{"formula": "Li₄ZrTiSi₂O₁₀", "sg": "P4mm, no. 99", "xc": "DFT-PBE", "remark": "doubtful: it includes the strain energy of another functional's geometry", "energy of mixing from Li2TiSiO5 and Li2ZrSiO5 in the P4/nmm structure [meV/atom]": 7.485}